r²SCAN run on Cu2Pd3Y2 (space group No. 12) finished: theoretical band gap E_g = 0.0 eV
r²SCAN run on Cu3IrHf4 (space group No. 47) finished: theoretical band gap E_g = 0.0 eV
HSE06 run on CeZn3As3 (space group Ama2) finished: theoretical band gap E_g = 0.7 eV
HSE06 run on Zr3FeCu2S8 (space group No. 166) finished: theoretical band gap E_g = 0.8 eV
HSE06 run on RbCoRuF6 (space group P-1) finished: theoretical band gap E_g = 2.5 eV
HSE06 run on Fr2SeBr4Cl2 (space group No. 139) finished: theoretical band gap E_g = 2.6 eV
r²SCAN run on In5Mg3 (space group No. 139) finished: theoretical band gap E_g = 0.0 eV
r²SCAN run on Cu10Co4MnSn5S20 (space group I-4) finished: theoretical band gap E_g = 0.8 eV
HSE06 run on Cu2K3RbAs2 (space group No. 6) finished: theoretical band gap E_g = 1.8 eV
r²SCAN run on Ti2ZrScN4 (space group No. 10) finished: theoretical band gap E_g = 0.0 eV
HSE06 run on PdBa4TeI2 (space group No. 10) finished: theoretical band gap E_g = 0.0 eV
HSE06 run on TlNpO5C (space group No. 194) finished: theoretical band gap E_g = 4.0 eV